free pair of neutral bromine and niobium atoms, interaction energy as a fraction of the bare internuclear repulsion, lowest state identified by scalar-relativistic r2SCAN (remark: not checked against measurements) -> screening function χ at an internuclear separation of 2.2 Å -0.000376
free pair of neutral rubidium and tellurium atoms, interaction energy as a fraction of the bare internuclear repulsion, lowest state identified by scalar-relativistic r2SCAN (remark: not checked against measurements) -> screening function χ at an internuclear separation of 2.2 Å 0.000161, screening function χ at an internuclear separation of 2.4 Å -1.06e-05, screening function χ at an internuclear separation of 2.6 Å -0.000118
free pair of neutral fluorine and rhodium atoms, interaction energy as a fraction of the bare internuclear repulsion, lowest state identified by scalar-relativistic r2SCAN (remark: not checked against measurements) -> screening function χ at an internuclear separation of 1.1 Å 0.00541, screening function χ at an internuclear separation of 1.2 Å 0.00317, screening function χ at an internuclear separation of 1.3 Å 0.00161, screening function χ at an internuclear separation of 1.4 Å 0.000531, screening function χ at an internuclear separation of 1.5 Å -0.000208, screening function χ at an internuclear separation of 1.6 Å -0.000703
free pair of neutral silicon and gallium atoms, interaction energy as a fraction of the bare internuclear repulsion, lowest state identified by scalar-relativistic r2SCAN (remark: not checked against measurements) -> screening function χ at an internuclear separation of 0.5 Å 0.0683, screening function χ at an internuclear separation of 0.6 Å 0.0477, screening function χ at an internuclear separation of 0.7 Å 0.0317, screening function χ at an internuclear separation of 0.8 Å 0.0212, screening function χ at an internuclear separation of 0.9 Å 0.0145, screening function χ at an internuclear separation of 1 Å 0.0103
free pair of neutral oxygen and platinum atoms, interaction energy as a fraction of the bare internuclear repulsion, lowest state identified by scalar-relativistic r2SCAN (remark: not checked against measurements; lacks spin-orbit coupling, which matters here) -> screening function χ at an internuclear separation of 1.4 Å -8.77e-05, screening function χ at an internuclear separation of 1.5 Å -0.000540
free pair of neutral niobium and indium atoms, interaction energy as a fraction of the bare internuclear repulsion, lowest state identified by scalar-relativistic r2SCAN (remark: not checked against measurements) -> screening function χ at an internuclear separation of 0.8 Å 0.0161, screening function χ at an internuclear separation of 0.9 Å 0.0111, screening function χ at an internuclear separation of 1 Å 0.00783, screening function χ at an internuclear separation of 1.1 Å 0.00566, screening function χ at an internuclear separation of 1.2 Å 0.00414, screening function χ at an internuclear separation of 1.3 Å 0.00303
an isolated pair of neutral Ne and Ni atoms, lowest electronic state found, the interaction energy over the bare nuclei's repulsion by scalar-relativistic r2SCAN (remark: not checked against measurements) -> screening function χ at an internuclear separation of 1.6 Å 0.000852, screening function χ at an internuclear separation of 1.8 Å 0.000376, screening function χ at an internuclear separation of 2 Å 0.000180, screening function χ at an internuclear separation of 2.2 Å 9.46e-05, screening function χ at an internuclear separation of 2.4 Å 5.2e-05, screening function χ at an internuclear separation of 2.6 Å 2.75e-05
free pair of neutral helium and niobium atoms, interaction energy as a fraction of the bare internuclear repulsion, lowest state identified by scalar-relativistic r2SCAN (remark: not checked against measurements) -> screening function χ at an internuclear separation of 0.7 Å 0.0444, screening function χ at an internuclear separation of 0.8 Å 0.0322, screening function χ at an internuclear separation of 0.9 Å 0.0235, screening function χ at an internuclear separation of 1 Å 0.0169, screening function χ at an internuclear separation of 1.1 Å 0.0119, screening function χ at an internuclear separation of 1.2 Å 0.00821